Task: estimate the r2SCAN+rVV10 result for Sb8S3 (R-3m) (remark: metallic, and in good metals electrons carry most of the heat).
Answer: B/G 1.61, P-wave velocity VP 3.46 km/s, shear wave velocity 2.02 km/s, Debye sound velocity vD 2.24 km/s, ΘD 220 K and minimum lattice thermal conductivity 0.45 W/m-K